DFT results

crystal	symmetry	system	functional	remark	result
Cu2HgSiS4	I-42m	-	HSE	-	computed band gap 1.57 eV
Bi2Se2S	Pnma	-	perturbation theory (r2SCAN)	-	electronic permittivity, as AMSET was given it 14.2
CuGe2As3	Cc	-	vdW-DF-cx	-	density 5.46 g/cm³; energy above competing phases 22 meV/atom; states at Fermi level 0.06 per eV per atom
LiGdMo2O8	P2/c	(100) surface	r2SCAN+U	-	ionization potential 7.51 eV
Ti6Ga4N	C222_1	-	r²SCAN	-	shear modulus 75 GPa; Young's modulus 190 GPa
RbInTe2	I4/mcm	-	r²SCAN	-	computed least direct gap 1.73 eV
Li3Ta4O12	P1	-	HSE	-	computed band gap 1.66 eV
BaS2	C2/c	-	HSE	-	computed least direct gap 2.73 eV
kesterite-type Cu2ZnGeS4	-	-	r²SCAN	-	shear modulus 38 GPa; Young's modulus 98 GPa
NiOsO4	Cmmm	-	r²SCAN	-	energy of formation -1.17 eV per atom
Sr2PrSbO6 (100)	Fm-3m	-	r²SCAN	perhaps lowered by a distortion	surface energy 1.03 J/m²
CrSeCl	Pmmn	(001) surface	r2SCAN+rVV10	-	ionization potential 6.48 eV